Computed values

Task: estimate the r2SCAN+rVV10 result for the reaction Zr* + 4 F* + 4 CH3OH(g) → Zr vacancy + Zr(OCH3)4(g) + 4 HF(g) at a top Zr atom (originally bonded to 6 F) on amorphous-phase ZrF4 (1.39 nm² supercell) (remark: this method missed its lab check on which materials etch; one site of one small amorphous model).
Answer: overall reaction energy per atom removed 4.91 eV